crystal & symmetry & theory & energy of mixing from In3Sb3SeTe8 and In3Sb3SeS8 in the Cm structure [meV/atom] \\
\hline
In₃Sb₃SeTe₂S₆ & Cm, #8 & PBE+D3(BJ) & 18.98 \\